Simulation summary

Calculations on the 121Sb Mössbauer spectrum of Nb8PdGe2Sb4 in I-42m with DFT-r2SCAN yield a Sb isomer shift relative to InSb of 2.43 mm/s, an electric quadrupole interaction parameter eQV_zz for antimony of -2.53 mm/s, an antimony electric field gradient (V_zz) of 5.76 ×10²¹ V/m² and an asymmetry parameter η of the Sb EFG tensor of 0.36. Calculations on the 121Sb Mössbauer spectrum of Au5Bi2Sb2 in C2/m with r2SCAN+rVV10 yield a Sb isomer shift relative to InSb of -1.70 mm/s, an electric quadrupole interaction parameter eQV_zz for antimony of 5.32 mm/s, an antimony electric field gradient (V_zz) of -12.1 ×10²¹ V/m² and an asymmetry parameter η of the Sb EFG tensor of 0.20. With DFT-r2SCAN, we obtain for Sb-121 Mossbauer data on AcHPdSb in P3m1 a Sb isomer shift relative to InSb of 1.55 mm/s, an electric quadrupole interaction parameter eQV_zz for antimony of 4.21 mm/s, an antimony electric field gradient (V_zz) of -9.59 ×10²¹ V/m² and an asymmetry parameter η of the Sb EFG tensor of 0.00. With r2SCAN+rVV10, we obtain for Sb-121 Mossbauer data on BaBiPtSb in Cmcm a Sb isomer shift relative to InSb of -0.02 mm/s, an electric quadrupole interaction parameter eQV_zz for antimony of 6.73 mm/s, an antimony electric field gradient (V_zz) of -15.4 ×10²¹ V/m² and an asymmetry parameter η of the Sb EFG tensor of 0.26. With r2SCAN+rVV10, we obtain for Sb-121 Mossbauer data on Ca3Sb3Sr2 in P63/mcm a Sb isomer shift relative to InSb of 1.36 mm/s, an electric quadrupole interaction parameter eQV_zz for antimony of -2.38 mm/s, an antimony electric field gradient (V_zz) of 5.42 ×10²¹ V/m² and an asymmetry parameter η of the Sb EFG tensor of 0.67. Calculations on the 121Sb Mössbauer spectrum of BaYbCdSbP in Cmc21 with r2SCAN+rVV10 yield a Sb isomer shift relative to InSb of 0.99 mm/s, an electric quadrupole interaction parameter eQV_zz for antimony of 7.63 mm/s, an antimony electric field gradient (V_zz) of -17.4 ×10²¹ V/m² and an asymmetry parameter η of the Sb EFG tensor of 0.13. Calculations on Sb-121 Mossbauer data on Ge5Mn6SbZr in P-6m2 with DFT-r2SCAN yield a Sb isomer shift relative to InSb of 1.09 mm/s, an electric quadrupole interaction parameter eQV_zz for antimony of 10.44 mm/s, an antimony electric field gradient (V_zz) of -23.8 ×10²¹ V/m² and an asymmetry parameter η of the Sb EFG tensor of 0.00. With r2SCAN+rVV10, we obtain for the 121Sb Mössbauer spectrum of YZrSb in P4/nmm a Sb isomer shift relative to InSb of 2.18 mm/s, an electric quadrupole interaction parameter eQV_zz for antimony of 0.04 mm/s, an antimony electric field gradient (V_zz) of -0.101 ×10²¹ V/m² and an asymmetry parameter η of the Sb EFG tensor of 0.00. Calculations on Sb-121 Mossbauer data on O2SbSr2Te2 in C2/m with r2SCAN+rVV10 yield a Sb isomer shift relative to InSb of -2.56 mm/s, an electric quadrupole interaction parameter eQV_zz for antimony of -2.59 mm/s, an antimony electric field gradient (V_zz) of 5.90 ×10²¹ V/m² and an asymmetry parameter η of the Sb EFG tensor of 0.66. With DFT-r2SCAN, we obtain for Sb-121 Mossbauer data on HfNi5Sb in P4/mmm a Sb isomer shift relative to InSb of 1.65 mm/s and an electric quadrupole interaction parameter eQV_zz for antimony of 0.04 mm/s. With DFT-r2SCAN, we obtain for Sb-121 Mossbauer data on MgPt6Sb in P4/mmm a Sb isomer shift relative to InSb of 0.17 mm/s, an electric quadrupole interaction parameter eQV_zz for antimony of -1.22 mm/s, an antimony electric field gradient (V_zz) of 2.79 ×10²¹ V/m² and an asymmetry parameter η of the Sb EFG tensor of 0.00. With r2SCAN+rVV10, we obtain for the 121Sb Mössbauer spectrum of Na8SiSb4 in Fd-3m a Sb isomer shift relative to InSb of 0.93 mm/s, an electric quadrupole interaction parameter eQV_zz for antimony of -14.18 mm/s, an antimony electric field gradient (V_zz) of 32.3 ×10²¹ V/m² and an asymmetry parameter η of the Sb EFG tensor of 0.00. Calculations on Sb-121 Mossbauer data on AlC2SbTi4 in P-6m2 with DFT-r2SCAN yield a Sb isomer shift relative to InSb of -0.20 mm/s, an electric quadrupole interaction parameter eQV_zz for antimony of 11.68 mm/s, an antimony electric field gradient (V_zz) of -26.6 ×10²¹ V/m² and an asymmetry parameter η of the Sb EFG tensor of 0.00. Calculations on the 121Sb Mössbauer spectrum of AlSbO3 in P212121 with r2SCAN+rVV10 yield a Sb isomer shift relative to InSb of -3.16 mm/s, an electric quadrupole interaction parameter eQV_zz for antimony of 19.03 mm/s, an antimony electric field gradient (V_zz) of -43.4 ×10²¹ V/m² and an asymmetry parameter η of the Sb EFG tensor of 0.56. With r2SCAN+rVV10, we obtain for Sb-121 Mossbauer data on Ba4NSb2 in I4/mmm a Sb isomer shift relative to InSb of 1.08 mm/s, an electric quadrupole interaction parameter eQV_zz for antimony of 2.14 mm/s, an antimony electric field gradient (V_zz) of -4.87 ×10²¹ V/m² and an asymmetry parameter η of the Sb EFG tensor of 0.00. Calculations on Sb-121 Mossbauer data on Au2InSb in Amm2 with DFT-r2SCAN yield a Sb isomer shift relative to InSb of -3.03 mm/s, an electric quadrupole interaction parameter eQV_zz for antimony of 2.34 mm/s, an antimony electric field gradient (V_zz) of -5.34 ×10²¹ V/m² and an asymmetry parameter η of the Sb EFG tensor of 0.86.